{"compound": "cubic Sc2O3", "space_group": "Ia-3", "system": "Zr on Sc's site next to Zr on Sc's site, in its lowest form at each charge", "method": "r²SCAN", "remark": "not checked against measurements", "relaxation volume (charge -1, Fermi level at the valence band top) [Å³]": 8.7, "relaxation volume (charge -1, Fermi level at the conduction band bottom) [Å³]": 7.3}
{"compound": "H-decorated C_O defect in the near-interface region of a-Al2O3 on bixbyite In2O3(001)", "system": "at a depth of 0.4 Å in amorphous Al2O3 from interface 1", "method": "r²SCAN", "remark": "one site in one model; the defect moves or rebonds away from this site; the passivant doesn't stay bonded at the defect; a nearby site is lower; a lower state of another sort isn't counted; includes a wider rearrangement of the stack; an unsure charge correction; its depth differs with its charge; not checked against measurements", "binding energy (positive if bound) relative to a free H atom (Fermi level at the VBM of bixbyite In2O3) [eV]": 4.48}
{"compound": "bare C54-TiSi2(001)", "system": "W atom (bonded to 5 Cl, and to 2 Si and 2 Ti of the surface) of intact adsorbed WCl5, coverage 0.64 per nm²", "method": "RPBE ΔSCF on r2SCAN+rVV10 geometries", "remark": "not checked against measurements; the thin slab distorts; the surface is metastable, as it has a lower form; at best metastable, as a reacted form is lower; about the mean of a spin-split line; less sure for a transition metal in a compound", "core-level W 4f7/2 binding-energy shift (relative to W bonded to 6 F in gaseous WF6, after adding the adsorbate-free surface's work function) [eV]": -9.80}
{"compound": "NbSi2", "space_group": "P6222", "system": "Au migration by the vacancy mechanism, on Si's site, paired with a vacancy of Si", "method": "optB86b-vdW on r2SCAN geometries", "remark": "not checked against measurements", "solute-vacancy binding energy (positive if they attract) [eV]": 0.18}